When Na2HCl in P4/mmm, No. 123 is calculated with r2SCAN, the formation energy is -1.1 eV/atom.
When ZrTe3Se in Ama2, No. 40 is calculated with PBEsol, the formation energy is -0.6 eV/atom.
We ran SevenNet-l3i5 (machine-learned potential) on Ti2NaO4 in Fd-3m, No. 227 and found that its formation energy is -2.7 eV/atom.
When MnTeO3 in P21/c, No. 14 is calculated with r2SCAN (remark: not the ground state), the formation energy is -1.5 eV/atom.